Simulation summary

PET-MAD-S 1.6 (machine-learned potential) run on orthorhombic CaLaNi2Si4 (Amm2) finished: volume = 17 Å³ per atom
TASK run on rhombohedral BiS2Sb3Te4 (R3m) finished: calculated band gap = 0.9 eV
HSE06 run on cubic AuMoZr2 (Fm-3m) finished: lowest optical phonon at the zone centre (negative if imaginary) = 126.9 cm⁻¹
HSE06 run on cubic IrMgTlZr (F-43m), lattice fixed to that of MgZrIrAl finished: calculated band gap = 1.3 eV
PBEsol run on Tl3VO4 (Imm2) (remark: without LO-TO splitting) finished: top optical phonon = 819 cm⁻¹
PBEsol run on tetragonal Sc2Zn (I4/mmm) finished: resistivity times mean free path, ρλ (mean over directions) = 16.91 10⁻¹⁶ Ω m², resistivity times mean free path, ρλ (in the basal plane) = 18.67 10⁻¹⁶ Ω m², resistivity times mean free path, ρλ (along c) = 14.23 10⁻¹⁶ Ω m², Poisson's ratio (Hill average) = 0.251, longitudinal speed of sound in a polycrystal = 5.415 km/s, transverse speed of sound in a polycrystal = 3.124 km/s
SCAN run on hexagonal BiS2Ti (P-6m2), shear strain of +3.6% between the [11-20] and [0001] directions finished: density of states within about 0.2 eV of the Fermi level = 0.275 states/eV per atom, spin polarisation near the Fermi level = 8.80 %, largest spin moment on one atom = 0.698 μB
r2SCAN run on rhombohedral Al2AuNi (R3m) finished: lowest optical phonon at the zone centre (negative if imaginary) = 71.85 cm⁻¹